{"formula": "tetragonal Ag2HgSiTe4", "sg": "I-4", "case": "wavelength: 248", "xc": "HSE06 with independent particles", "α_HSE06(248 nm) [per μm]": 86.07, "electronic contribution to the relative permittivity from HSE06 bands at the independent-particle level": 8.77}
{"formula": "monoclinic BiMoO6Sb", "sg": "C2", "case": "wavelength: 248", "xc": "HSE06 with independent particles", "α_HSE06(248 nm) [per μm]": 20.85, "electronic contribution to the relative permittivity from HSE06 bands at the independent-particle level": 4.80, "Abbe number ν_d calculated with HSE06 bands": 21.9}
{"formula": "stannite CdCu2SiTe4", "sg": "I-42m", "case": "wavelength: 248", "xc": "HSE06 with independent particles", "α_HSE06(248 nm) [per μm]": 100.16, "electronic contribution to the relative permittivity from HSE06 bands at the independent-particle level": 8.65}